Task: estimate the HSE06 result for AgInCl₄ (space group C2/m) (+1.5% biaxial strain in the (100) plane, other dimensions held).
Answer: calculated smallest valence-to-conduction band gap at the same k-point 2.709 eV